DFT results

Calculations on the Mn_Ti–V_Ti complex in hexagonal close-packed Ti (at the lowest point of the migration energy curve) with DFT (PBEsol) (remark: a rival form or path lies close; this method missed its lab check) yield a defect relaxation volume of -12.1 Å^3.
With harmonic transition-state theory on RPBE//rev-vdW-DF2, we obtain for the reaction Al(CH3)2* + WBr5* → Al(CH3)2Br* + WBr4* on W(110) (remark: the saddle is mainly another motion than the bond's breaking; a reactant or product has no intact minimum; further bonds break past the saddle) a log10 of the forward rate constant in site⁻¹ s⁻¹ at 200 °C and unit coverages of 9.0, a log10 of the forward rate constant in site⁻¹ s⁻¹ at 300 °C and unit coverages of 9.6 and a log10 of the forward rate constant in site⁻¹ s⁻¹ at 400 °C and unit coverages of 10.0.